DFT results

Compound, Symmetry, Case, Theory, Remark, Result
Al₃V (vanadium trialuminide), I4/mmm, "Alᵢ defect, D022 structure", r²SCAN, this method missed its lab check on diffusion in compounds; a lower path may exist; uses lower magnetic states in which it wasn't relaxed, "Em along c 1.26 eV; activation enthalpy for diffusion parallel to c, ΔHf + ΔHm, at stoichiometry and 300 °C 6.39 eV; migration barrier along the c axis relative to the lowest metastable state on the path 0.35 eV"
beta-silicon nitride, -, "Hᵢ diffusion, path: the lowest for long-range travel along one line, charge -1", HSE06, not checked against measurements, "activation energy for migration 0.78 eV; activation volume for migration (positive when the barrier increases with pressure) -4.6 Å^3; slope of migration energy vs. tensile biaxial strain in the (001) plane 203 meV/%; lowest (signed) strain coefficient of the migration energy among orientations, under uniaxial tension along [100] 15 meV/%; maximum strain derivative of the migration barrier over orientations, uniaxial stress along [100] (tensile strain positive) 101 meV/%"
single silicon atom adsorbed on the Si-terminated (011) facet of TiSi₂ in the C54 structure, -, "top atoms shifted to the lowest form found in the cut's own cell, with a the shortest axis and c the longest", RPBE, the same calculation in r2SCAN missed its lab check on pure metals' adatoms; its lowest form is Si vacancy plus 2 × Si adatom; a lower path may exist; this form of the face wouldn't be stable in equilibrium, migration barrier along [1̄00] 0.88 eV; energy barrier for migration parallel to [1̄00] from the lowest metastable minimum on the path 0.66 eV; migration energy barrier transverse to [1̄00] 1.03 eV; ETS − E(lowest metastable state) on the migration path across [1̄00] 0.81 eV
Si vacancy on the Si/Ti-terminated (001) surface of FeB-type TiSi, -, "ideal cut, lowest-energy termination", RPBE, the same calculation in r2SCAN missed its lab check on pure metals' adatoms; uses lower magnetic states in which it wasn't relaxed; this ideal face wouldn't be stable in equilibrium, "migration barrier along [010] 2.06 eV; total activation energy of diffusion (E_form + E_mig) in the [010] direction, stoichiometric crystal at 300 °C 3.40 eV; migration energy barrier transverse to [010] 2.43 eV; Q⊥ (E_f + Em) for diffusion perpendicular to [010], stoichiometric crystal at 300 °C 3.78 eV"
the Cu vacancy on Al-terminated θ-CuAl2(001), -, "ideal cut, lowest-energy termination", RPBE, the same calculation in r2SCAN missed its lab check on pure metals' adatoms; its lowest form is Al vacancy plus Al on Cu's site, "hopping barrier 0.59 eV; Arrhenius activation energy for diffusion (formation + migration), stoichiometric material at 300 °C 1.33 eV; saddle-point energy relative to the unreconstructed defect 0.55 eV"
NbN (niobium nitride), P6̄m2, "vacancy-mediated cobalt diffusion, on Nb's site, paired with a vacancy of Nb", PBEsol on r2SCAN geometries, not checked against measurements; activation energies built on it missed their lab check, "barrier to migration parallel to the (001) plane 2.98 eV; upper bound on the barrier to 3D long-range migration, Em 3.80 eV; highest saddle-point energy for solute jumps, relative to the most stable solute–vacancy pair 1.89 eV"
WC, P-6m2, "Si migration by the vacancy mechanism, on C's site, paired with a vacancy of C", HSE06 on r2SCAN geometries, not checked against measurements; a hybrid on so coarse a k-mesh is unreliable in a metal; activation energies built on it missed their lab check, barrier to migration parallel to the (001) plane 4.07 eV
RhAl (rhodium aluminide), Pm3̄m, Rh-Al divacancy, PBEsol, the same calculation in r2SCAN missed its lab check on diffusion in compounds, "activation energy for migration 1.92 eV; Ea of diffusion including the defect formation energy, stoichiometric compound at 300 °C 4.00 eV; migration barrier Em (reference: lowest metastable intermediate on the minimum-energy path) 1.77 eV"
cubic yttrium oxide, Ia3̄, "Clᵢ diffusion, path: the lowest for long-range travel, charge -1", PBEsol, not checked against measurements, activation energy for migration 1.88 eV
the Al vacancy on Al-terminated C15 Al2Sc(111), -, "ideal cut, lowest-energy termination", PBEsol, the same calculation in r2SCAN missed its lab check on pure metals' adatoms, "hopping barrier 0.51 eV; Arrhenius activation energy for diffusion (formation + migration), stoichiometric material at 300 °C 1.46 eV"
diffusion of the interstitial H along the Σ19 (331)[1-10] symmetric tilt grain boundary in diamond-cubic Si, -, charge +1, r²SCAN, not checked against measurements; no finite-size charge correction, migration barrier along [11̄0] 0.71 eV; migration barrier along [116̄] 0.89 eV; lowest-direction migration energy relative to bulk 0.23 eV
CaSi₂ (calcium disilicide), R3̄m, Ca-Si divacancy, RPBE, the same calculation in r2SCAN missed its lab check on diffusion in compounds; a lower path may exist, "Em along c 2.69 eV; activation enthalpy for diffusion parallel to c, ΔHf + ΔHm, at stoichiometry and 300 °C 4.49 eV"